The (101̄0) facet of ε-Ni₃N (top layer Ni₂N, then 2 Ni) was studied in DFT-r2SCAN, where its work function φ equals 4.88 eV.

The (110) surface of HoTl3 (Pm-3m) (ending in half a plane of Tl over HoTl) was studied in DFT-r2SCAN, where its work function φ equals 3.82 eV.

The (100) facet of CoNi₃Si₄ (P2₁/m) (top layer a half layer of Ni, then Si) was studied in DFT-r2SCAN, where its work function φ equals 4.46 eV.

The (100) facet of Ge₃Se₄ (C2/m) (top layer 2 Se, then Ge) was studied in DFT-r2SCAN, where its work function φ equals 5.39 eV.

Within DFT-r2SCAN, the (103) facet of Hf₂Au (I4/mmm) (top layer Hf₂Au, then Hf₂Au) is found to have a work function φ of 4.12 eV.

Within DFT-r2SCAN, the (101̄0) facet of SrCo₂Al₉ (P6/mmm) (top layer 2 Al, then Co) is found to have a work function φ of 4.14 eV.

The (0001) facet of V₄GeC₂As (P6̄m2) (top layer As, then V) was studied in DFT-r2SCAN, where its work function φ equals 5.42 eV.

Within DFT-r2SCAN, the (001) facet of TaW₃ (Immm) (top layer 2 W, then TaW) is found to have a work function φ of 4.82 eV.

Within DFT-r2SCAN, the (100) facet of B2 RhBe (top layer Be, then Rh) is found to have a work function φ of 4.09 eV.

Within DFT-r2SCAN, the (111) facet of antiperovskite Yb₃SnO (top layer O, then Yb₃Sn) is found to have a work function φ of 3.61 eV.

The (110) surface of Ta4MoC4 (I4/m) (ending in half a plane of Mo over TaC) was studied in DFT-r2SCAN, where its work function φ equals 3.54 eV.

The (0001) surface of LaScPt2Si2 (P-3m1) (ending in PtSi over Sc) was studied in DFT-r2SCAN, where its work function φ equals 5.08 eV.

Within DFT-r2SCAN, the (001) facet of SrPd₂Ge₂ (I4/mmm) (top layer Ge, then 2 Pd) is found to have a work function φ of 4.55 eV.

Within DFT-r2SCAN, the (110) facet of La₂Ni₃ (Cmce) (top layer Ni, then LaNi) is found to have a work function φ of 2.90 eV.

The (101̄2) facet of Ti₂PtAuAl₂ (P6̄m2) (top layer AuAl, then Ti) was studied in DFT-r2SCAN, where its work function φ equals 4.29 eV.

Within r2SCAN+rVV10, the (101̄1) facet of Hg₅Se₄S (R3m) (top layer a half layer of Hg, then Se, Hg and S) is found to have a work function φ of 4.49 eV.

Within DFT-r2SCAN, the (10-10) surface of LaPt5 (P6/mmm) (ending in LaPt over Pt) is found to have a work function φ of 3.50 eV.

Within DFT-r2SCAN, the (101̄1) facet of Ba₇Al₁₃ (P3̄m1) (top layer Al, then Ba) is found to have a work function φ of 1.90 eV.

Within DFT-r2SCAN, the (001) facet of Nb₄NiP (P4/mcc) (top layer 4 Nb, then NiP) is found to have a work function φ of 4.18 eV.

Within DFT-r2SCAN, the (110) facet of Ti₄N₅ (I4/m) (top layer Ti, then N) is found to have a work function φ of 2.94 eV.

The (100) facet of cubic perovskite SrCrO₃ (Pm3̄m) (top layer CrO₂, then SrO) was studied in DFT-r2SCAN, where its work function φ equals 5.24 eV.

The (100) facet of YCoGe (Pnma) (top layer Y, then Co) was studied in DFT-r2SCAN, where its work function φ equals 2.45 eV.

The (201̄) facet of Sr₂Ca₃Ag₂ (C2/m) (top layer Sr, then Sr) was studied in DFT-r2SCAN, where its work function φ equals 2.61 eV.

Within DFT-r2SCAN, the (011) surface of Ag3SeF2 (Immm) (ending in Ag over F) is found to have a work function φ of 4.96 eV.

The (10-10) surface of Sc5Ge3 (P63/mcm) (ending in ScGe over Sc) was studied in DFT-r2SCAN, where its work function φ equals 3.26 eV.

Within DFT-r2SCAN, the (101) facet of ZrAg₂ (I4/mmm) (top layer a half layer of Zr, then Ag) is found to have a work function φ of 3.65 eV.

Within DFT-r2SCAN, the (001) facet of SrPt₂Sb₂ (P4/nmm) (top layer Pt, then 2 Sb) is found to have a work function φ of 4.67 eV.

Within DFT-r2SCAN, the (012) surface of MnFe3B4 (Pm) (ending in 2 B over 2 Fe) is found to have a work function φ of 5.00 eV.

Within DFT-r2SCAN, the (011) facet of LaCo₅ (Imma) (top layer a half layer of La, then Co) is found to have a work function φ of 3.16 eV.

Within DFT-r2SCAN, the (0001) surface of Y10In3Sn3 (P-62m) (ending in 2 Y over Y3In3) is found to have a work function φ of 2.39 eV.

Within DFT-r2SCAN, the (112) facet of Sr₅Ge₃ (I4/mcm) (top layer 2 Sr, then Sr) is found to have a work function φ of 2.33 eV.

Within DFT-r2SCAN, the (101) facet of TiW₇ (P4/mmm) (top layer a half layer of TiW, then 2 W) is found to have a work function φ of 3.97 eV.